Calculated properties

| compound | system | method | remark | relative lowering of the 300 K lattice thermal conductivity [%] | thermal resistivity increment ΔW (300 K) [m K/kW] |
|---|---|---|---|---|---|
| rutile GeO2 | S_O center, defect charge q = 0, n_def = 1 × 10^20 cm^-3, orientation-averaged | HSE06 (partly with r2SCAN force constants) + T-matrix and Boltzmann transport | the same calculation in r2SCAN missed its lab check | 21 | 4.9 |